B1WC predicts that monoclinic SnGeSSe₃ (space group P2₁/m, no. 11) has a theoretical Eg (direct) of 1.128 eV.